Calculated properties

r²SCAN+rVV10 gives a surface Co atom (bonded to 9 Co, and to 2 Si of the adsorbate; 0.1 Å above the adsorbate-free surface's top heavy atom) beside reacted Si2Cl6 (split into Cl3Si2 (on Co) and 3 × Cl (on Co)) on uncovered (0001) face of cobalt (surface coverage 1.19 nm⁻²) (remark: other products may be lower) a minimum Co–Co bond length of 2.41 Å, a longest Co–Co bond length of 2.52 Å, a distance from Co to the nearest Si atom of the adsorbate of 2.21 Å and a longest Co–Si(ads) bond length of 2.23 Å.